fifth intermediate in the aqueous oxidation of the In-P bond of In(OH)2(H2O)-PH2 (a cluster model of InP) by H2O2, 2 further explicit waters, etchant at 1 mol/L, multistep oxidation; at this point: with the bond whole and a new group other than water on the metal after the oxidant has split by ωB97M-V/SMD//B3LYP-D4 → In-P Wiberg bond order (bond to the leaving group) 0.69, partial charge on the central In from IAO population analysis 1.37 e, net atomic charge of the leaving P from IAO population analysis 0.86 e
TS3 for In–P cleavage by HBr in the InP cluster model In(OH)$_{2}$(H$_{2}$O)-PH$_{2}$ in aqueous solution, 3 further explicit waters, etchant at 1 mol/L, its parts already together, a path on which the metal first binds the new group; at this point: In-P breaks by ωB97M-V/SMD//B3LYP-D4 → In-P Wiberg bond order (bond to the leaving group) 0.11, partial charge on the central In from IAO population analysis 1.37 e, net atomic charge of the leaving P from IAO population analysis 0.07 e